Simulation summary

We ran LAK on r2SCAN geometries on a Ga atom (bonded to 4 O; to 5 O without the defect; 3.83 Å from the defect) at interstitial H (charge -1; as a hydroxyl; nearest metals Ga at 2.3 Å, Ga at 2.5 Å, Ga at 2.6 Å, Ga at 2.7 Å and Ga at 2.7 Å) in amorphous In-Ga oxide (In:Ga = 1:5) (remark: such values missed their lab check; a learned potential made the glass; metals trap two of the electrons, and in HSE06 such forms are almost never as stable as charge +1; includes a lasting rearrangement of the glass) and found that its quadrupole coupling C_Q of ⁷¹Ga is -23.2 MHz.
When Hf on La's site next to a vacancy of La in hexagonal La2O3 [P-3m1] (charge -3, spin 1/2, about C1 symmetry) is calculated with HSE06 (remark: not fully relaxed; probably depends on the cell's size), the net spin on all the Hf atoms is 0.01 electrons, the net spin on all the La atoms is 0.51 electrons and the net spin on all the O atoms is 0.48 electrons.
When the gas-phase ligand-exchange reaction Si(CH3)4 + GeH4 → SiH(CH3)3 + GeH3CH3 is calculated with PBE0-D3(BJ)//ωB97X-D3(BJ) (remark: not checked against measurements), the activation enthalpy at 298 K (from separated reactants, singlet path) is 325.3 kJ/mol.
When an O atom (bonded to 4 Zn; 3.06 Å from the defect) at interstitial H (charge -1; as H on metal; nearest metals Zn at 1.6 Å, Zn at 1.7 Å, Zn at 2.9 Å, Zn at 3.1 Å and Ga at 3.2 Å) in amorphous GaZnO_x (Ga/Zn = 1/2) is calculated with r²SCAN (remark: such values missed their lab check; a learned potential made the glass; usually not the lowest form at this charge; the sign means little, as η is near 1), the quadrupole coupling C_Q of ¹⁷O is 2.56 MHz and the field-gradient asymmetry η is 0.93.
We ran HSE06 on substitutional P on the N site paired with substitutional Fe on the Ga site in α-GaN (charge +1, spin 2, about C3v symmetry, nucleus: Ga with 4 N at 1.96 Å, 5.58 Å from the atom with the most spin) (remark: may be spin-contaminated) and found that its quadrupole coupling eQVzz/h of ⁶⁹Ga is 0.05 MHz, its net spin on the atom (in its Voronoi cell) is 0.000 electrons and its net p spin on the atom (in its PAW sphere) is 0.001 electrons.
When a shorted metal-ferroelectric-metal structure of Pca2_1 HfO2(001) with Ti-terminated TiN(111) as top and bottom electrodes (8 cation planes thick, rock-salt TiN strained to fit the film, abrupt single-domain model, polarization counted from cubic fluorite, with 1/2 O removed and 1/2 F added for each outermost cation at its top interface, polarized toward the top interface, planes counted from the interface that the polarization points away from) is calculated with r2SCAN+rVV10 (remark: not checked against measurements), the density of states at the Fermi level in cation plane 7 is 0.053 per eV per cation and the density of states at the Fermi level in cation plane 8 is 0.27 per eV per cation.
When the SiH4* → SiH3* + H* elementary reaction on Si-terminated CoSi2 ((111) facet) with 4.0 cyclopentadienyl groups per nm² preadsorbed (cell cross-section 1.49 nm^2) is calculated with RPBE//rev-vdW-DF2 (remark: the layer has a lower arrangement that the search missed; the barrier may be too high, as the path starts above the reactants' lowest state; the saddle has no imaginary mode on a rigid slab; the layer rearranges into a higher form than its reference, and a lower one may exist; DFT didn't follow the whole path; the reactant is unbound in this method, so this means little), the activation barrier from the adsorbed reactant is 1.21 eV.
We ran rev-vdW-DF2 on an ordered monolayer of the thiol C12H26S (R-SH → RS* + ½ H2, R = dodecyl) on clean Co(0001) (molecular coverage 3.81 nm⁻², 1 per periodic cell) (remark: this kind of calculation missed its lab check; such tilts were far too large) and found that its tilt of the tails from the surface normal is 50 degrees.
When substitutional Sb on the Ga site in zinc-blende GaP [F-43m] (overall spin moment 0 μB when the defect charge is +2, 1 μB when it is +1) is calculated with HISS (remark: such values missed their lab check), the relaxation energy (charge +2, from the geometry of charge +1) is 0.32 eV, the Huang Rhys factor (charge +2, from the geometry of charge +1) is 12, the effective phonon energy (charge +2, along the +2/+1 configuration coordinate) is 26 meV, the relaxation energy (charge +1, from the geometry of charge +2) is 0.30 eV, the Huang Rhys factor (charge +1, from the geometry of charge +2) is 12 and the effective phonon energy (charge +1, along the +2/+1 configuration coordinate) is 24 meV.
We ran r²SCAN on an O vacancy close to the SiO2/Al0.25Ga0.75N interface for the two polar orientations of Al0.25Ga0.75N (a-SiO2/Al0.25Ga0.75N(000-1) N-face, interface 2, 4.7 Å into the a-SiO2, site bonded to 2 Si, EF = E_VBM(Al0.25Ga0.75N), O2 molecule reference) (remark: one site in one model; not checked against measurements) and found that its formation energy (charge 0) is 5.43 eV.
We ran HSE06 on substitutional F on the O site in ordered Hf0.5Zr0.5O2 [Pc] (O position, neighbour shell 1 Hf + 2 Zr averaging 2.11 Å, spin moment 0 μB at q = +1, 1 μB at q = 0, metastable at q = +1) (remark: the host also self-traps holes; such energies were too low in their lab check) and found that its vertical emission energy if radiative (hole capture at charge 0) is 4.23 eV.
When a Si vacancy near the interface between SiO2 and relaxed Si0.5Ge0.5(001) (Si0.5Ge0.5 side of interface 2, d = 8.9 Å, NN = 2 Ge + 2 Si) is calculated with HSE06 (remark: one site in one model), the net spin moment (charge state -2) is 0.00 μB and the shortest distance across the vacancy, Si-Si (charge state -2) is 2.52 Å.
When the recoil ejection of OH from the surface of Si0.5Ge0.5(100)-(2×1), with one H on each dimer atom, then modified (added O: 13.1 per nm²) (kick along the outward normal to the group OH as a whole, which has 1 O-Si bond to the surface and whose O lies 0.26 Å below the highest atom, 1.22 nm² cell at 0 K, one trajectory after a recoil of 7.268 eV) is calculated with r2SCAN molecular dynamics, the kinetic energy of the OH along the normal (at 6.23 fs) is 5.34 eV, the kinetic energy of the OH along the normal (at 13.83 fs) is 3.14 eV, the kinetic energy of the OH along the normal (at 22.8 fs) is 1.83 eV, the kinetic energy of the OH along the normal (at 34.8 fs) is 1.22 eV, the kinetic energy of the OH along the normal (at 49.8 fs) is 0.94 eV and the kinetic energy of the OH along the normal (at 66.3 fs) is 0.79 eV.
When wurtzite AlN with Mg on 12.5% of the cation sites and compensating vacancies on 4.17% of the N sites (stress-free, one quasi-random Al42Mg6N46 cell) is calculated with LDA (remark: the same calculation in HSE06 missed its lab check), the calculated band gap (counting any defect levels) is 0.91 eV.
When the aqueous cleavage of the Si-O bond of Si-OH at a corner of the cube Si8O12, whose other corners bear H (a cluster model of SiO2) by HF (3 further explicit waters, etchant at 1 mol/L, an alternative to the lowest path found, associative path) is calculated with PBE0-D3(BJ)/SMD//B3LYP-D4 (remark: this method missed its lab check), the Gibbs energy barrier at 25 °C (largest rise from the reactants or any minimum reached first) is 67.0 kJ/mol.
When the polar Pca2₁ phase of ZrO2 with 6.25 cat.% In and compensating vacancies on 1.56% of O sites ((111)-oriented film at -2% epitaxial strain, biaxial, one Zr30In2O63 special quasirandom structure, uniform switching through the t-phase) is calculated with HSE06 on r2SCAN+rVV10 geometries (remark: not checked against measurements), the switching barrier is 21.6 meV per formula unit.
We ran r2SCAN+rVV10 on an Al atom (bonded to C and 2 Cl, and to 2 Mo of the surface) of intact adsorbed AlMeCl2 on clean Mo(110) (surface coverage 0.89 nm⁻²) (remark: at best metastable, as a reacted form is lower) and found that its bond length Al-C is 1.95 Å, its shortest bond length Al-Cl is 2.30 Å, its longest bond length Al-Cl is 2.45 Å, its shortest bond length Al-Mo (to the surface) is 2.63 Å, its longest bond length Al-Mo (to the surface) is 2.95 Å and its height above the adsorbate-free surface's top heavy atom is 2.4 Å.
When V on Ni's site in amorphous Ni50Ta50 (mean over sites) is calculated with r²SCAN (remark: not checked against measurements; a learned potential made the glass; only 2 sites gave a value; sites were chosen for an easy hop of the host's atom), the binding energy to a neighbouring Ni vacancy (positive if they attract) is 0.02 eV.
We ran r²SCAN on an O atom (bonded to 2 Ga and 1 Zn at 1.82 to 2.06 Å) in a-In–Ga–Zn–O with cation ratio In:Ga:Zn = 1:4:1 (defect-free, melt-quenched sample 5) (remark: such values missed their lab check; a learned potential made the glass) and found that its quadrupole coupling C_Q of ¹⁷O is 4.79 MHz and its field-gradient asymmetry η is 0.78.
When substitutional F on the O site paired with substitutional C on the O site in bixbyite In2O3 (0 charge state, S = 1/2, symmetry close to C1) is calculated with DD-PBE0 on HSE06 geometries (remark: this charge is never the stable one), the net spin on all the C atoms is 0.68 electrons, the net spin on all the F atoms is 0.01 electrons, the net spin on all the In atoms is 0.09 electrons and the net spin on all the O atoms is 0.22 electrons.
We ran DD-PBE0 on HSE06 geometries on substitutional Tc on the Si site in 4H-SiC (4H, Q = +1, total spin 1, on Si_k, approximately C_3v site symmetry) and found that its net spin on all the C atoms is 0.22 electrons, its net spin on all the Si atoms is 0.28 electrons and its net spin on all the Tc atoms is 1.50 electrons.
We ran harmonic transition-state theory on optB88-vdW//rev-vdW-DF2 on the elementary step CH3C* → CH2C* + H* on the Al/Cu-terminated η2-CuAl(001) surface, with cell axes ordered b < c < a (remark: the same calculation in rev-vdW-DF2 missed its lab check on barriers) and found that its log10 of the forward rate constant in s⁻¹ (200 °C) is 0.1, its log10 of the forward rate constant in s⁻¹ (300 °C) is 2.2, its log10 of the forward rate constant in s⁻¹ (400 °C) is 3.7 and its log10 of the backward rate constant in s⁻¹ (300 °C, per site at unit coverages) is 3.9.
When a single Ni adatom on Rh(111) is calculated with PBEsol, the distance to the nearest Rh atom (at its lowest site) is 2.38 Å, the height above the clean surface's outermost atom (at its lowest site) is 1.82 Å, the Bader charge (at its lowest site) is 0.18 e, the magnitude of its Hirshfeld spin moment (at its lowest site) is 0.30 μB and the energy in the hcp hollow less that in the fcc hollow is 0.007 eV.
We ran rev-vdW-DF2 on the Ir(CH2CHCH2)2 + O → Ir(CH2CHCH2)(CH2CHCH) + OH reaction with all species adsorbed on Ir(100) (remark: this method missed its lab check) and found that its activation barrier from the separately adsorbed reactants is 0.79 eV.
We ran transition-state theory with Eckart tunneling on CCSD(T)//ωB97X-D3(BJ) on the insertion reaction Pt(CH3)2(CO)2 + SiF2 → Pt(SiF2CH3)(CH3)(CO)2 in the gas phase (remark: the same calculation in ωB97M-V missed its lab check on rates; may be far slower at low pressure; its basis overbinds saddles with such heavy atoms, so the barrier is probably too low) and found that its log10 of the rate constant in cm³ molecule⁻¹ s⁻¹ (100 °C, high-pressure limit) is -16.6, its log10 of the rate constant in cm³ molecule⁻¹ s⁻¹ (200 °C, high-pressure limit) is -16.3, its log10 of the rate constant in cm³ molecule⁻¹ s⁻¹ (300 °C, high-pressure limit) is -16.0 and its log10 of the rate constant in cm³ molecule⁻¹ s⁻¹ (400 °C, high-pressure limit) is -15.8.
When the reaction Pt(CH2CHCH2)2* → Pt(CH2CHCH2)(CH2CHCH)* + H* on Si-terminated PtSi(011) (axes b < a < c) precovered with 5.7 Cl per nm² (1.58 nm² cell) is calculated with harmonic transition-state theory on RPBE//rev-vdW-DF2 (remark: the layer rearranges into a higher form than its reference, and a lower one may exist; the barrier may be too low, as DFT didn't follow the whole path; may be too fast, as any rise to the separated fragments isn't counted), the log10 of the reaction probability per collision from the gas (300 °C, if the layer doesn't block it) is -32.8.
When gaseous AuMe2(PMe3) (name: dimethyl(trimethylphosphine)gold) is calculated with binary-encounter-Bethe (BEB) theory on G0W0 levels//ωB97X-D3(BJ) (remark: not checked against measurements), the total electron-impact ionization cross section at 50 eV is 27.4 Å², the total electron-impact ionization cross section at 70 eV is 28.4 Å², the total electron-impact ionization cross section at 100 eV is 27.3 Å², the total electron-impact ionization cross section at 200 eV is 21.3 Å², the total electron-impact ionization cross section at 500 eV is 12.4 Å² and the total electron-impact ionization cross section at 1000 eV is 7.48 Å².
When gaseous Zr(OH)2 (name: dihydroxozirconium) is calculated with binary-encounter-Bethe (BEB) theory on G0W0 levels//ωB97X-D3(BJ) (remark: not checked against measurements; a ground state's spin is unsure), the electron-impact ionization rate coefficient (Maxwellian electrons, kT = 2 eV) is 1.6e-15 m³/s, the electron-impact ionization rate coefficient (Maxwellian electrons, kT = 3 eV) is 7e-15 m³/s, the electron-impact ionization rate coefficient (Maxwellian electrons, kT = 5 eV) is 2.7e-14 m³/s and the electron-impact ionization rate coefficient (Maxwellian electrons, kT = 10 eV) is 9.5e-14 m³/s.
When interstitial Au in rutile GeO2 (at the lowest point of the migration energy curve) is calculated with HSE06 (remark: not checked against measurements), the relaxation volume (charge +1, Fermi level at the valence band top) is 25.1 Å³ and the relaxation volume (charge +1, Fermi level at the conduction band bottom) is 33.6 Å³.
When the gas-phase dissociation Ge(NMe2)3⁺ → Ge(NMe2)2 + NMe2⁺ (rearranged) is calculated with ωB97M-V//ωB97X-D3(BJ) (remark: not checked against measurements), the dissociation energy at 0 K is 1.15 eV.
We ran ωB97X-D3(BJ) on the protolytic elimination of CH4 from SiCl(CH3)(NH2)2 + NH3 to form SiCl(NH2)3 in the gas phase and found that its activation entropy at 298 K and 1 bar (from separated reactants, singlet path) is -175.9 J/(mol K) and its zero-point contribution to the activation enthalpy (from separated reactants, singlet path) is 1.5 kJ/mol.
We ran DD-PBE0 on F_O in amorphous In-Ga oxide (In:Ga = 2:1) (original O-site coordination: 1 Ga + 2 In at 1.81, 2.14 and 2.28 Å, respectively) (remark: a learned potential made the glass; not checked against measurements; one site in one model) and found that its Fermi level, counted upwards from the conduction band minimum, at which the ion takes two electrons and parts into a neutral O vacancy and a distant ion (charge +1) is 0.63 eV.